fcc Al, substitutional Li atom
functional: PBEsol
remark: this method missed its lab check
hydrostatic strain-induced shift in formation energy at ΔV/V = -1.5%: -8 meV
hydrostatic strain-induced shift in formation energy at ΔV/V = +1.5%: 6 meV
change in defect formation energy at -2% biaxial strain in the (111) plane: 0 meV
change in defect formation energy at +2% biaxial strain in the (111) plane: 18 meV
strain-induced shift in formation energy, uniaxial stress along [100], ε = -1%: 2 meV
strain-induced shift in formation energy, uniaxial stress along [100], ε = +1%: 6 meV

reaction Ni(CH3CH(CH3)NC(CH3)NC(CH3)CH3)* → Ni* + CH3CH(CH3)NC(CH3)NC(CH3)CH3* on Al/Ni-terminated NiAl(110)
functional: harmonic transition-state theory on RPBE//rev-vdW-DF2
log10 of the forward rate constant in s⁻¹ at 200 °C: 4.5
log10 of the forward rate constant in s⁻¹ at 300 °C: 6.0
log10 of the forward rate constant in s⁻¹ at 400 °C: 7.0
log10 kb (s⁻¹ per site, unit coverages) at 300 °C: 8.4

zincblende AlAs, C replacing Al, q = +1, defect density 1×10²⁰ cm⁻³, without phonon-carrier scattering
functional: HSE06 (partly with r2SCAN force constants) + T-matrix and Boltzmann transport
remark: the same calculation in r2SCAN missed its lab check on dopants that give free carriers; the defect's scattering is probably a little low
⟨τph-def⁻¹⟩ at 0.5 THz: 0.0065 ns⁻¹
⟨τph-def⁻¹⟩ at 1 THz: 0.14 ns⁻¹
⟨τph-def⁻¹⟩ at 1.5 THz: 1.2 ns⁻¹
⟨τph-def⁻¹⟩ at 2 THz: 7.8 ns⁻¹
⟨τph-def⁻¹⟩ at 3 THz: 70 ns⁻¹
⟨τph-def⁻¹⟩ at 4 THz: 97 ns⁻¹

AlN (P6_3mc), ordered Sc-for-Al substitution (1 per 6 Al sites), hexagonal wurtzite, P31m-symmetric Al5ScN6 cell with no net charge, shear deformation in the (10-10)[-12-10] system, otherwise stress-free
functional: r2SCAN
relative volume change at 21% shear strain: -2.3 %
relative volume change at 22.3% shear strain: -2.6 %
relative volume change at 24.5% shear strain: -3.4 %
relative volume change at 28% shear strain: -4.8 %

single layer of NbOI2-type NbOBr2, εxx = εyy = +4%, geometry optimized from a polar structure
functional: r2SCAN
remark: not checked against measurements
calculated band gap: 1.34 eV

two-quintuple-layer α-In2Se3 slab (tetrahedral sides adjoining the van der Waals gap) during interlayer slip from AcBbA-BcCaB to AcBbA-CaAbC, stacking sequence read from the bottom up, capital letters denote anions
functional: optB86b-vdW
remark: not checked against measurements; a layer's own planes slip at some shifts, so it may keep its form only by symmetry; sensitive to the choice of valence shells; a change to the β form may be easier than sliding
activation energy for interlayer sliding: 20.89 meV per unit cell
lateral sliding barrier divided by the in-plane cell area: 1.473 meV/Å²

subsurface interstitial O under the Si-terminated IrSi(011) surface, axes b < a < c, the most weakly bound atom of an adsorbed layer of 5.1 O atoms/nm² (4 per cell), with the others left on the surface, most stable site 2.15 to 4.3 Å deep
functional: rev-vdW-DF2
remark: the layer reconstructs the surface, and other reconstructions may be lower; a whole plane shifted sideways, so it may depend on the slab's size; metastable, as a structure with another adatom moved lies lower
O z-coordinate relative to the top atoms of the clean slab (positive towards vacuum): -4.12 Å
distance between O and the closest Si atom: 1.68 Å
distance between O and the closest Ir atom: 2.12 Å
distance from O to its nearest O neighbor in the adlayer: 5.60 Å
net Bader charge of O: -1.24 e

a-SiO2 (4.1 OH/nm²), Si atom (in C2H8NOSi; bonded to H, O and N, and to O of the surface) of the adsorbed product of the step O-SiH(NMe2)2* + H2O → O-SiH(NMe2)(OH)* + HNMe2 (earlier: SiH(NMe2)3 binds at O-H and loses NMe2 as HNMe2), adsorption density 0.69 nm⁻²
functional: r2SCAN on r2SCAN+rVV10 geometries
remark: one small patch, and a learned potential made the glass; the surface is metastable, as it has a lower form; the product may have lower forms
ground-state QTAIM charge of Si: 3.05 e
Bader charge on core-ionised Si, counting the hole's positive charge: 2.94 e
adsorbate's uptake of Bader electrons in response to core ionisation (overstates the charge transfer): 0.22

cristobalite-like GeSe2 (I-42d), Cl replacing Se
functional: HSE06
remark: a further charge may be stable; this method missed its lab check
maximum stable charge state, q_max: 1 e
lowest stable charge state q: -1 e

the Σ97 (5 5 12)[1-10] symmetric tilt grain boundary in bcc Mo
functional: PBEsol
remark: not checked against measurements
separation work: 5.14 J m⁻²

InMe3 adsorbed on Ru(0001), with a quarter layer of O in hcp hollows (2×2), 0.99 intact molecules per nm²
functional: vdW-DF2
remark: not checked against measurements; at best metastable, as a reacted form is lower in r2SCAN+rVV10
electronic adsorption energy ΔE_ads, exothermic negative: -0.73 eV

polar orthorhombic (Pca21) HfO2 with Y on 6.25% of the cation sites, compensating vacancies on 1.56% of the O sites and uncompensated vacancies on 1.56% of the O sites, stress-free, one quasi-random Hf30Y2O62 cell, lowest unconstrained path found for polarization reversal in 32 formula units
functional: PBEsol
remark: not checked against measurements; a path that begins at a vacancy wasn't tried
polarization reversal barrier: 49.0 meV per formula unit

thermal ALD of Ni2Si on Ni-terminated δ-Ni2Si(100) (axes b < a < c) from Ni(PF3)4, then Si2Cl6, then H2, doses: 10 Pa for 2 s then 100 Pa for 10 s then 100 Pa for 10 s, with 5 s purges
functional: a mean-field microkinetic model on RPBE//rev-vdW-DF2 (worse than guessing on published processes)
remark: this model missed its lab check; growth from the precursor alone may be false; no growth of Ni2Si; that may be false, as this functional puts deposition too far uphill
net Ni atom uptake per ALD cycle at 100 °C: 0.00 atoms/nm²
net Si atom uptake per ALD cycle at 100 °C: 0.00 atoms/nm²
net Ni atom uptake per ALD cycle at 200 °C: 0.00 atoms/nm²
net Si atom uptake per ALD cycle at 200 °C: 0.00 atoms/nm²
net Ni atom uptake per ALD cycle at 300 °C: 0.00 atoms/nm²
net Si atom uptake per ALD cycle at 300 °C: 0.00 atoms/nm²

RhAl (Pm-3m), Zr substituting for Rh at the (110) antiphase boundary, displacement vector 1/2[1-11], after lateral displacement from the ideal structure
functional: r2SCAN
remark: not checked against measurements
E_seg at the site nearest the fault plane, negative for binding: -1.453 eV

rutile SnO2 (P4_2/mnm), Sr replacing Sn
functional: HSE06
nearest-neighbour Sr–O distance, charge state -2: 2.28 Å
Sr displacement from the ideal lattice site, charge state -2: 0.01 Å

β-Si3N4, P replacing Si adjacent to C replacing Si, charge -3, atom: P with 3 N at 1.53 to 1.72 Å and 1 C at 1.79 Å, part of the defect
functional: HSE06 ΔSCF on r2SCAN geometries
remark: such values missed their lab check, which had only other elements
P 2p core-level binding energy shift relative to substitutional P on the Si site in charge state +1: -3.77 eV

a Si vacancy near the interface of SiO2 on 4H-SiC(11-20), 5.3 Å into the 4H-SiC from interface 2, at a site bonded to 4 C
functional: r2SCAN
remark: one site in one model; one charge is only metastable; the same calculation in HSE06 missed its lab check
defect level (-3/-4) above EV of 4H-SiC: 2.91 eV

a free-standing (001) film of 6 cation layers cut from polar orthorhombic (Pca21) HfO2, polar axis c, with 1 × (O²⁻ added on the positive face and O²⁻ taken off on the negative face) per 26 Å² cell, faces named by its polarization as cut
functional: r2SCAN on r2SCAN+rVV10 geometries
remark: not checked against measurements
parent-crystal ΔE vs. bulk monoclinic (P21/c): 61.7 meV per cation

gaseous SiH2(OPh), name: dihydrido(phenoxo)silicon
functional: ωB97M-V//ωB97X-D3(BJ)
remark: not checked against measurements
IP_ad: 6.92 eV

H2O2 adsorbed on the bare a-InGaZnO4 surface (a = amorphous), coverage 0.86 per nm², reacted: split into O2H (on Zn) and H (on O), 1 O-H bond opened
functional: HSE06-D3//r2SCAN+rVV10
remark: not checked against measurements; one small patch, and a learned potential made the glass; other products may be lower
reaction energy for chemisorption from the gas, with reaction at the surface (negative = exothermic): -1.61 eV

clean TiN(100), reaction [C2H3O2]* + Ru(chd)(CO)3 → [C2H3O2]Ru(chd)(CO)2* + CO (Ru(chd)(CO)3 = tricarbonyl(1,3-cyclohexadiene)ruthenium) at a full inhibitor layer of acetic acid (bound by AcOH → C2H3O2* + ½ H2; 5.6 per nm²), 1.78 nm² supercell, gas pressure 10 Pa
functional: transition-state theory on r2SCAN+rVV10
remark: not checked against measurements; from a constrained structure, not a true saddle; its electronic state is in doubt; the final products' energy is unknown; with estimated vibrations
common logarithm of the net per-site reaction rate in s⁻¹ at 150 °C, competition from other reactions ignored: -46.4
common logarithm of the net per-site reaction rate in s⁻¹ at 250 °C, competition from other reactions ignored: -38.1
common logarithm of the net per-site reaction rate in s⁻¹ at 350 °C, competition from other reactions ignored: -32.4

α-GaN, N vacancy adjacent to P replacing N, in the q = +1 charge state
functional: r2SCAN
Bader charge of one Ga atom 1.3 Å from the defect center: 0.92 e
⟨q_Bader⟩ over 2 Ga atoms at 2.6 Å from the defect centre: 1.41 e
⟨q_Bader⟩ over 2 Ga atoms at 2.8 Å from the defect centre: 1.45 e
⟨q_Bader⟩ over 2 N atoms at 2.8 Å from the defect centre: -1.59 e
Bader charge of one Ga atom 3.3 Å from the defect center: 1.18 e
⟨q_Bader⟩ over 2 N atoms at 3.5 Å from the defect centre: -1.60 e

perovskite SrTiO3:La,Ga (4 La_Sr + 4 Ga_Ti per 8 f.u.), SG P1, 1 SQS cell, unstressed
functional: r2SCAN+rVV10
remark: not checked against measurements
oxygen character of the valence-band-edge states: 0.95
CBM Ti fraction: 0.87
CBM O fraction: 0.09

near-interfacial V_O in an amorphous HfO2/InGaZn4O7 bilayer, both layers amorphous, 1.0 Å into the a-HfO2 from interface 1
functional: r2SCAN
remark: one site in one model; one charge is only metastable; the defect moves or rebonds away from this site; a lower structure may be missing; the same calculation in HSE06 missed its lab check
trap energy ET − EV for the +2/0 transition, with respect to the a-InGaZn4O7 valence band: 2.99 eV

bixbyite Sc2O3, As replacing Sc, Wyckoff 8a site with 6 O neighbours, mean distance 2.12 Å, chemical potentials set to the elemental phases
functional: r2SCAN with HSE06 band edges
remark: not checked against measurements
defect formation energy with EF halfway between the VBM and CBM: 7.74 eV
defect charge state q (EF at midgap): 2 e

amorphous In-Ga-Zn-O (In:Ga:Zn = 4:2:3), O atom (bonded to 1 Ga and 3 Zn; 3.77 Å from the defect) at interstitial H (charge -1; as a hydroxyl; nearest metals Ga at 2.4 Å, Zn at 2.6 Å, Zn at 2.8 Å, In at 2.9 Å and Ga at 3.0 Å)
functional: LAK on r2SCAN geometries
remark: such values missed their lab check; a learned potential made the glass; metals trap two of the electrons, and in HSE06 such forms are almost never as stable as charge +1; the sign means little, as η is near 1
NQCC C_Q for ¹⁷O: 3.20 MHz

pseudomorphic palladium on a bare ZrN (100) surface
functional: PBEsol
remark: the same calculation in r2SCAN+rVV10 missed its lab check on wetting
ΔEf (ML 1) per atom vs. unstrained bulk metal, negative for wetting: 0.59 eV
energy per atom to add ML 2, referenced to strain-free bulk metal: -0.05 eV
energy per atom to add ML 3, referenced to strain-free bulk metal: -0.02 eV
γ(1 ML/substrate) − γ(bare substrate), with μ_metal = E_bulk: 0.90 J m⁻²
−E_ads per atom for the first monolayer, relative to free atoms (positive = bound): 3.86 eV

amorphous SiC:H dielectric whose H atomic fraction is 42% (represented by Si40C44H60), one CO molecule, at the critical doorway of a single cell, a ring made of 10 Si and 10 C, centred 1.61 Å from the nearest atom in the unperturbed glass structure, closest approach (C–H) of 1.85 Å
functional: transition-state theory on r2SCAN+rVV10
remark: not checked against measurements; the glass is a bond-switching model; for the intact gas, which may also react with the glass; uncertain by an order of magnitude or more; a real film may be far more permeable
cell-specific log10 permeability (mol/(m s Pa), dilute gas, T = 25 °C): -45.9
cell-specific log10 permeability (mol/(m s Pa), dilute gas, T = 200 °C): -34.7
cell-specific log10 permeability (mol/(m s Pa), dilute gas, T = 400 °C): -29.0

amorphous In-Ga-Zn-O (In:Ga:Zn = 2:2:1), metal atom (of those within 4 Å) whose 1s level changes most at interstitial H (charge +1)
functional: HSE06 ΔSCF on r2SCAN geometries
remark: not checked against measurements; a learned potential made the glass; without the cell's charged background, about 0.2 eV higher per unit of positive charge; some sites include a lasting rearrangement of the glass
lowest shift in In 3d core-electron binding energy (ΔCEBE) among 11 indium sites, measured from the indium mean in the defect-free film: -0.21 eV
highest In 3d core-level shift among 11 In sites, relative to the mean In 3d binding energy of the defect-free film: 0.75 eV
In 3d core-level shift (CLS) averaged over the 7 sites with 5 O as bonded neighbours and referenced to the mean In binding energy in the defect-free film: 0.40 eV
In 3d core-level shift (CLS) averaged over the 4 sites with 6 O as bonded neighbours and referenced to the mean In binding energy in the defect-free film: 0.02 eV
site-averaged Zn 2p CLS (10 Zn sites, site BE minus mean Zn BE in the defect-free film): 0.15 eV
lowest shift in Zn 2p core-electron binding energy (ΔCEBE) among 10 zinc sites, measured from the zinc mean in the defect-free film: -0.29 eV

the reaction Ir(C2H4)2Cp(g) + Al(CH3)3(g) → IrAl(s) + CpH(g) + 2 C2H4(g) + 2/3 C2H2(g) + 5/3 CH4(g)
functional: CCSD(T) with measured sublimation enthalpies and rev-vdW-DF2's formation energy of the solid
ΔH_298K for the reaction: -0.69 eV

(Y,Gd):Hf0.5Zr0.5O2, tetragonal P42/nmc, 3.12% Y plus 3.12% Gd cation-site substitution with compensating vacancies on 1.56% of O sites, zero external stress, random alloy modelled by one Hf15Zr15YGdO63 SQS
functional: r2SCAN+rVV10
ρ: 8.221 g/cm³
effective polar phonon frequency ω_eff: 200 cm-1

gas-phase dissociative ionization e⁻ + Zr(OEt) → Zr⁺ + OEt + 2 e⁻
functional: PBE0-D3(BJ)//ωB97X-D3(BJ)
remark: not checked against measurements; an atom's spin-orbit lowering may be too small; a structure keeps a stray imaginary mode
0 K thermochemical threshold energy: 11.02 eV